compound & symmetry & case & functional & remark & result \\
\hline
amorphous ternary oxide containing indium and zinc in a mole ratio of 2 to 1 & - & In atom (bonded to 5 O; 3.33 Å from the defect) at interstitial H (charge -1; as H on metal; nearest metals Zn at 1.7 Å, In at 2.0 Å, Zn at 2.5 Å, In at 3.1 Å and In at 3.3 Å) & r²SCAN & such values missed their lab check, which had only other elements; a learned potential made the glass; usually not the lowest form at this charge; includes a lasting rearrangement of the glass; the sign means little, as η is near 1 & ¹¹⁵In NMR quadrupolar coupling parameter C_Q -166 MHz; quadrupolar asymmetry parameter ηQ 0.97 \\
magnesium oxide & - & Re on the Mg site, defect conc. 1E20/cm3, q = +2, 3 unpaired e⁻, excl. free-carrier scattering & PBEsol (partly with r²SCAN force constants) + T-matrix and Boltzmann transport & the same calculation in r2SCAN missed its lab check on dopants that give free carriers; the defect's scattering is probably a little low; leaves out scattering by the defect's spin or reorientation & phonon thermal conductivity at 300 K with defect-induced force-constant changes but no mass difference 47.7 W/mK \\
gaseous Co(vtms)(CO)2(NO)⁻ & - & doublet, anion of: dicarbonyl(nitrosyl)(vinyltrimethylsilane)cobalt & ωB97X-D3(BJ) & - & E_ZPE 4.846 eV \\
α-AlF3(01-12) with one added AlF3 unit & - & reaction Al* + F* + iPrOH(g) → Al(OiPr)* + HF(g) at the added Al atom (originally bonded to 5 F), 1.92 nm² cell & rev-vdW-DF2//r²SCAN+rVV10 & not checked against measurements & ligand-uptake reaction energy -0.14 eV \\
the product complex of the gas-phase protolysis Rh(C2H4)2(acac) + HBr → Rh(C2H4)2Br + Hacac & - & singlet; Hacac: acetylacetone (enol), acac: acetylacetonate & ωB97M-V//ωB97X-D3(BJ) & not checked against measurements & enthalpy minus the summed enthalpies of the isolated reactants, all at 298 K -57.8 kJ mol⁻¹ \\
reaction 1/2 [Cu(iPr-amd)]2(g) + [Al(CH3)2Cl]2(g) → Cu(s) + Al(iPr-amd)Cl2(g) + Al(CH3)3(g) + CH3(g) & - & iPr-amd: N,N'-diisopropylacetamidinate & optB88-vdW//rev-vdW-DF2 & this method missed its lab check, putting depositions too far uphill & ΔE_rxn (electronic) 1.12 eV; free energy change of the reaction at 200 °C, 1 bar of each gas -0.22 eV; free energy change of the reaction at 300 °C, 1 bar of each gas -0.48 eV; free energy change of the reaction at 400 °C, 1 bar of each gas -0.72 eV \\
titanium nitride & Fm-3m, No. 225 & Be diffusion via vacancies, N-site species + V_N pair, chemical-potential range cut off by elemental precipitation or spontaneous vacancies, stability against other compounds not imposed & optB86b-vdW on r²SCAN geometries & the same calculation in r2SCAN missed its lab check; diffusion in real samples may be far faster & activation energy of diffusion with equilibrium vacancies, Ti-rich 2.20 eV; activation energy of diffusion with equilibrium vacancies, N-rich 4.72 eV \\
amorphous mixed oxide of indium, gallium and zinc in the atomic proportions 1:2:1 & - & O atom (bonded to 2 In and 2 Ga; to 2 In and 1 Ga without the defect; 2.80 Å from the defect) at an O vacancy holding two H (charge 0; as two H on metals; the missing O was bonded to 2 Ga and 1 Zn; nearest metals Ga at 1.7 Å, Zn at 2.6 Å, Ga at 2.6 Å, Ga at 3.1 Å and Ga at 3.1 Å) & r²SCAN & not checked against measurements; a learned potential made the glass; includes a lasting rearrangement of the glass; with the core hole its sign may differ & O 1s binding energy shift in the initial-state approximation, relative to the O mean in the pristine film 0.55 eV; defect-induced initial-state shift in the O 1s binding energy of the same atom 1.03 eV \\
Al3Ni2 & P-3m1, No. 164 & Li diffusion via vacancies, occupying the Al lattice site, associated with a missing Al atom & r²SCAN & this method missed its lab check; an upper bound & Ea for diffusion at constant cv 0.82 eV \\
amorphous mixed oxide of indium, gallium and zinc in the atomic proportions 1:3:6 & - & Zn atom (bonded to 5 O at 2.04 to 2.25 Å), pristine structure from quench run 6 & LAK on r²SCAN geometries & such values missed their lab check; a learned potential made the glass & zinc-67 quadrupolar coupling C_Q 29.1 MHz \\
aluminum nitride & - & Ir on the Al site, charge -1, spin 3/2, about C3v symmetry, nucleus: N with 3 Al at 1.84 to 1.85 Å and 1 Ir at 2.14 Å, 2.14 Å from the atom with the most spin, mean of 3 alike & r²SCAN on HSE06 geometries & in a test radical the isotropic part was over 25% off the all-electron value & a_iso(¹⁴N) 7.85 MHz; ¹⁴N anisotropic hyperfine constant b (A∥ = a + 2b) 1.46 MHz \\
amorphous ternary oxide containing gallium and zinc in a mole ratio of 1 to 5 & - & Ga atom (bonded to 4 O; 3.25 Å from the defect) at interstitial H (charge -1; as H on metal; nearest metals Zn at 1.6 Å, Zn at 1.7 Å, Zn at 2.8 Å, Zn at 3.1 Å and Zn at 3.2 Å) & HSE06 on r²SCAN geometries & such values missed their lab check; a learned potential made the glass; usually not the lowest form at this charge; includes a lasting rearrangement of the glass & ⁷¹Ga NMR quadrupolar coupling parameter C_Q -14.2 MHz \\
corundum (alumina) & - & Zr-C pair (Zr_Al–C_O), most stable configuration of each charge state & DD-r²SCAN & the supercell may bias an open shell's anisotropy; not checked against measurements & lowest principal value of the force dipole tensor at defect charge q = 0 (positive when it dilates the crystal) 21.2 eV; intermediate eigenvalue of the elastic dipole tensor in charge state 0 (positive for lattice expansion) 27.5 eV; maximum eigenvalue of the elastic dipole tensor Pij for q = 0 (positive = expansive) 32.6 eV \\
α-cristobalite SiO2(101) with 4.9 single silanols per nm² & - & reaction O-Cr(acac)2* + H2O → O-Cr(OH)(acac)* + Hacac (co-reactant's ligand exchange; following O-H* + Cr(acac)3 → O-Cr(acac)2* + Hacac; the grafted Cr is bonded to one O and one OH of the surface), 1.63 nm² cell & r²SCAN+rVV10 & the saddle may be that of another motion & Bader charge of reacting Cr (TS) 1.93 e \\
the gas-phase abstraction Ti(CH3)Cl3 + SiH3 → Ti(CH3)Cl2 + SiH3Cl & - & - & r²SCAN-D4//ωB97X-D3(BJ) & the same calculation in ωB97M-V missed its lab check on activation energies & enthalpic barrier at 298 K from infinitely separated reactants along the doublet reaction path -8.7 kJ mol⁻¹ \\
4H-SiC & P63mc & Cd on Si's site, 4H polytype, hexagonal (h) Si site, charge +1, 3 unpaired electrons & r²SCAN & - & on-site IFC of Cd (softest axis) 12.1 eV/Å²; intermediate principal on-site spring constant k_mid of cadmium 12.6 eV/Å²; on-site force constant of Cd along the stiffest direction 12.6 eV/Å² \\
Pt(CH3)2(CO)2_ads on platinum (111) & - & - & detailed balance with unit sticking on optB88-vdW//rev-vdW-DF2 & the same calculation in rev-vdW-DF2 missed its lab check on binding energies & log10 of the desorption rate constant in s⁻¹ at 200 °C -10.3; log10 of the desorption rate constant in s⁻¹ at 300 °C -5.3; log10 of the desorption rate constant in s⁻¹ at 400 °C -1.9 \\
(10-14) surface of MgCl2 & - & ligand transfer Cl* + Ga(CH3)3 → CH3* + GaCl(CH3)2, which hands CH3 to a top Mg atom (originally bonded to 5 Cl), 1.56 nm^2 surface supercell & ωB97M-V//r²SCAN+rVV10 & r2SCAN+rVV10 missed its lab check on barriers; no saddle was found & Ea from the adsorbed state 2.00 eV; Ea,overall (largest rise from any state to a later one, incl. desorption) 2.00 eV \\
H interstitial defect in the vicinity of the orthorhombic HfO2(100)/a-SiO2 interface & - & 6.4 Å from interface 1 in a-SiO2, bonded to 1 O for q = +1 and to 1 Si for q = -1 & TASK & one site in one model; a metastable level in HSE06; the H stays a proton, with its electrons on the stack's own atoms; the same calculation in HSE06 missed its lab check & ε(+1/0) − E_VBM (orthorhombic HfO2) 3.81 eV \\
reconstructed bare β-Si3N4(0001) & - & one impact of a neutral 5 eV O atom, impacting along the normal, with in-plane distances of 1.78 Å from N (0.8 Å below the surface top) and 0.46 Å from Si (1.9 Å below the surface top), at 0 K & r²SCAN & not checked against measurements; one trajectory, not a mean & ΔE_lasting = E(relaxed slab with O) + E(whatever left it, at rest) − E(untouched slab) − E(free O) -3.12 eV \\
B replacing Si at the coincidence-lattice interface between Ti(0001) and Si-terminated CoSi2(111) & - & interfacial solute density of one atom per 0.86 nm², 7:12 surface cells in coincidence at 10.9°, titanium layer strained by -2.2% and -2.2% & PBEsol & the same calculation in r2SCAN missed its lab check; an idealized interface, with no sites tried inside the Ti; the partner has distorted; the fracture surfaces are metastable; may depend strongly on the coverage; the interface was relaxed in a higher electronic state; the conductor would break within itself first & Rice-Wang change in work of separation per solute atom, solute on the Ti fracture surface (negative if embrittling) 1.24 eV \\
gaseous Ru(dmpd) & - & name: (2,4-dimethylpentadienyl)ruthenium & binary-encounter-Bethe (BEB) theory on G0W0 levels//ωB97X-D3(BJ) & not checked against measurements & total electron ionization cross section at 50 eV 27.5 Å²; total electron ionization cross section at 70 eV 28.4 Å²; total electron ionization cross section at 100 eV 27.2 Å²; total electron ionization cross section at 200 eV 21.3 Å²; total electron ionization cross section at 500 eV 12.4 Å²; total electron ionization cross section at 1000 eV 7.48 Å² \\
H2O(ads) → OH(ads) + H(ads) on Mo(110) at a (CH3)3CN precoverage of 2.9 nm⁻² & - & cell cross-section 1.75 nm^2 & harmonic transition-state theory on RPBE//rev-vdW-DF2 & - & log10 of the rate constant of the forward reaction in s⁻¹ at 200 °C 9.7; log10 of the rate constant of the forward reaction in s⁻¹ at 300 °C 10.2; log10 of the rate constant of the forward reaction in s⁻¹ at 400 °C 10.5; log10 of the reverse rate constant in s⁻¹ at 300 °C, per site at unit coverages -1.3 \\
dissociation of adsorbed HCOOH into adsorbed CHOH and O on Rh(211) with 1.7 preadsorbed Cp ligands per nm² & - & cell cross-section 1.78 nm^2 & RPBE//rev-vdW-DF2 & the barrier may be too high, as the path starts above the reactants' lowest state; the search may have missed a lower arrangement of the layer & forward barrier Ea,fwd, referenced to the adsorbed reactant 1.46 eV; reverse Ea relative to isolated adsorbed products 1.72 eV \\